DFT results

Crystal & Symmetry & System & Method & Density of electronic states g(E) within roughly 0.2 eV on either side of the Fermi level [states/eV per atom] & Spin polarization ratio near the Fermi energy [%] & Largest local spin magnetic moment μ_spin [μ_B] \\
\hline
La3FeAl3Si2 (10-10) surface & P-62m & 6.1 Å thick film & HSE06 & 0.391 & -32.62 & 3.052 \\